{"formula": "Cr2MoVN4", "sg": "P3m1", "case": "P3m1 order with 9% unlike pairs", "xc": "HSE06", "density of states N(E) averaged over approximately EF ± 0.4 eV [states/eV per atom]": 0.370}
{"formula": "MnNbCo4", "sg": "F-43m", "xc": "PBEsol", "atomic volume [A^3/atom]": 11.7}
{"formula": "CdZrSi2O7", "sg": "C2", "xc": "r2SCAN", "E_onset (α = 10 μm⁻¹) [eV]": 5.419, "reflectivity at 589 nm [%]": 8.797, "optical constant n at 589 nm": 1.843, "k at 589 nm": 0.000, "optical constant n at 193 nm": 1.983, "k at 193 nm": 0.794}
{"formula": "In2MnZnF6", "sg": "Fm-3m", "case": "-3% uniaxial strain along [110], other dimensions held", "xc": "PBEsol", "magnetic moment per atom [Bohr magnetons per atom]": 0.50}
{"formula": "CaAu4P2", "sg": "R-3m", "xc": "PBEsol", "atomic volume [A^3/atom]": 18.3}
{"formula": "TaNbZn4Tl2", "sg": "P4/mmm", "case": "-0.5% biaxial strain in the (110) plane", "xc": "r2SCAN", "atomic volume [A^3/atom]": 17.0}
{"formula": "InWN3", "sg": "Pmc21", "case": "+1% biaxial strain in the (001) plane", "xc": "PBEsol", "unit cell dimension b [angstrom]": 6.137, "cell parameter along the c axis [angstrom]": 5.620, "density [g cm⁻³]": 9.098, "mean NN distance [angstrom]": 1.942, "min. N–1NN distance [angstrom]": 1.831, "distance from nitrogen to the furthest atom in its first coordination sphere [angstrom]": 1.962}
{"formula": "ordered GaAs0.5Sb0.5", "sg": "P3m1", "case": "on the lattice of Ga2PSb", "xc": "HISS", "calculated Eg (direct) [eV]": 0.515, "expt.": "unstrained GaAs0.5Sb0.5 (alloy, F-43m): band gap = 0.81 eV"}